Calculated properties

[r2SCAN (VASP, relaxed, k points: 4)] As for Ge in plane 3 (site 3, with 1 Ge and 3 Si as neighbours) at a contact of amorphous Ti0.50(Si,Ge)0.50 on Si0.5Ge0.5, sample 11: segregation energy from the bulk = -0.514 eV, shift of the electron barrier = -0.953 eV, volume added by the dopant = 0.917 Å³
[r2SCAN (VASP, relaxed)] P in a void of the film (site 3, with 1 Ti and 6 Si as neighbours) at a contact of amorphous Ti0.50Si0.50 on Si, sample 22: segregation energy from the bulk = -0.208 eV, shift of the electron barrier = -0.0954 eV, volume added by the dopant = 8.35 Å³
[HSE06 with spin–orbit coupling] Al for Ge in plane 3 (site 4, with 1 Ti, 1 Ge and 3 Si as neighbours) at a contact of amorphous Ti0.33(Si,Ge)0.67 on Si0.5Ge0.5, sample 4: segregation energy from the bulk = -0.757 eV, shift of the electron barrier = 0.501 eV
[r2SCAN (VASP, relaxed, force limit: 0.01, spin orbit: False)] a-Ti₀.₅₀(Si,Ge)0.50/Si₀.₅Ge₀.₅ interface model 7 with In_Ge in plane 1 (site 3, first shell of 2 Ge and 2 Si): segregation energy from the bulk = -1.12 eV, shift of the electron barrier = 0.380 eV, volume added by the dopant = 5.10 Å³
[PET-MAD (a learned potential, unrelaxed)] sample 3 of the contact of amorphous Ni₀.₅₀Si₀.₅₀ on silicon with Si replaced by Sn at plane 3, site 1 (4 Si neighbours): segregation energy from the bulk = 0.179 eV
[r2SCAN (VASP, relaxed, force limit: 0.01)] S for Ge in plane 1 (site 3, with 3 Ti, 2 Ge and 1 Si as neighbours) at a contact of amorphous Ti0.50(Si,Ge)0.50 on Si0.5Ge0.5, sample 2: segregation energy from the bulk = -2.08 eV, shift of the electron barrier = 0.103 eV, volume added by the dopant = 4.40 Å³
[r2SCAN (VASP, relaxed)] sample 8 of the Si/amorphous Ti₀.₅₀Si₀.₅₀ junction with Si replaced by B at site 9 of the film (neighbour shell of 6 Ti and 2 Si): segregation energy from the bulk = -1.03 eV, shift of the electron barrier = 0.0946 eV, volume added by the dopant = -2.61 Å³
[HSE06 with spin–orbit coupling] sample 2 of the Ge/amorphous Ti₀.₅₀Ge₀.₅₀ junction with Ge replaced by S at site 7 of the film (neighbour shell of 4 Ti and 1 Ge): segregation energy from the bulk = -3.32 eV, shift of the electron barrier = -0.0227 eV
[PET-MAD (a learned potential, unrelaxed)] sample 1 of the contact of amorphous Co₀.₅₀Si₀.₅₀ on silicon with Si replaced by P at plane 4, site 2 (4 Si neighbours): segregation energy from the bulk = -0.0784 eV
[PET-MAD (a learned potential, unrelaxed)] substitutional antimony impurity at the amorphous-Ti₀.₃₃Si₀.₆₇-on-Si contact (sample 2, atomic plane 1, Si site 3, first shell of 2 Ti and 4 Si): segregation energy from the bulk = -0.171 eV
[HSE06 with spin–orbit coupling] Sb for Ge in the film (site 5, with 2 Ti, 2 Ge and 2 Si as neighbours) at a contact of amorphous Ti0.50(Si,Ge)0.50 on Si0.5Ge0.5, wide sample 9: segregation energy from the bulk = -1.24 eV, shift of the electron barrier = -0.0266 eV
[PET-MAD (a learned potential, unrelaxed)] Si₀.₅Ge₀.₅/amorphous Ti₀.₃₃(Si,Ge)0.67 interface (sample 2) with Ga in place of Si at site 1 of layer 2 (neighboring atoms: 2 Ge and 2 Si): segregation energy from the bulk = 0.166 eV
[PET-MAD (a learned potential, unrelaxed)] Si₀.₅Ge₀.₅/amorphous Ti₀.₅₀(Si,Ge)0.50 interface (sample 4) with P in place of Si at site 1 of layer 2 (neighboring atoms: 3 Ge and 1 Si): segregation energy from the bulk = -0.151 eV
[PET-MAD (a learned potential, unrelaxed)] sample 15 of the Si/amorphous Ti₀.₅₀Si₀.₅₀ junction with Si replaced by Ga at site 4 of the film (neighbour shell of 6 Ti and 2 Si): segregation energy from the bulk = -0.186 eV
[r2SCAN (VASP, relaxed)] Ge-site B impurity in the a-Ti₀.₃₃(Si,Ge)0.67 contact layer on Si₀.₅Ge₀.₅ (sample 2, site 4, coordination shell: 4 Ti, 3 Si): segregation energy from the bulk = -0.494 eV, shift of the electron barrier = 0.0234 eV, volume added by the dopant = -6.39 Å³
[PET-MAD (a learned potential, unrelaxed)] sample 1 of the contact of amorphous Zr₀.₅₀Si₀.₅₀ on silicon with Si replaced by As at plane 3, site 1 (4 Si neighbours): segregation energy from the bulk = -0.301 eV
[r2SCAN (VASP, relaxed)] sample 3 of the contact of amorphous Ti₀.₅₀Si₀.₅₀ on silicon with Si replaced by Sn at plane 3, site 1 (4 Si neighbours): segregation energy from the bulk = 0.0394 eV, shift of the electron barrier = -0.0316 eV, volume added by the dopant = 9.51 Å³
[r2SCAN (VASP, relaxed)] Se for Ge in the film (site 1, with 3 Ti, 1 Ge and 3 Si as neighbours) at a contact of amorphous Ti0.50(Si,Ge)0.50 on Si0.5Ge0.5, sample 21: segregation energy from the bulk = -2.16 eV, shift of the electron barrier = 0.0873 eV, volume added by the dopant = 8.57 Å³
[r2SCAN (VASP, relaxed, spin orbit: False)] substitutional indium impurity at the amorphous-Ti₀.₅₀Si₀.₅₀-on-Si contact (sample 9, atomic plane 2, Si site 2, first shell of 2 Ti and 4 Si): segregation energy from the bulk = -1.27 eV, shift of the electron barrier = 0.126 eV, volume added by the dopant = 8.16 Å³
[r2SCAN (VASP, relaxed, cutoff ev: 520, force limit: 0.015)] C for Si in plane 1 (site 1, with 1 Ti and 4 Si as neighbours) at a contact of amorphous Ti0.50Si0.50 on Si, wide sample 10: segregation energy from the bulk = -0.403 eV, shift of the electron barrier = 0.0218 eV, volume added by the dopant = -11.4 Å³
[r2SCAN (VASP, unrelaxed)] sample 14 of the contact of amorphous Ti₀.₅₀Si₀.₅₀ on silicon with Si replaced by S at plane 2, site 1 (4 Si neighbours): segregation energy from the bulk = -1.39 eV, shift of the electron barrier = -0.305 eV
[HSE06 with spin–orbit coupling] sample 3 of the contact of amorphous Co₀.₅₀Si₀.₅₀ on silicon with Si replaced by B at plane 4, site 1 (4 Si neighbours): segregation energy from the bulk = -0.409 eV, shift of the electron barrier = 0.929 eV
[HSE06 with spin–orbit coupling] sample 6 of the Si/amorphous Ti₀.₅₀Si₀.₅₀ junction with Si replaced by Al at site 1 of the film (neighbour shell of 2 Ti and 4 Si): segregation energy from the bulk = -1.44 eV, shift of the electron barrier = 0.152 eV
[r2SCAN (VASP, relaxed)] wide sample 2 of an amorphous Ti₀.₅₀Si₀.₅₀ contact on Si with Se at interstitial site 2 of the film (neighbours: 3 Ti, 7 Si): segregation energy from the bulk = -2.18 eV, shift of the electron barrier = -0.00475 eV, volume added by the dopant = 27.9 Å³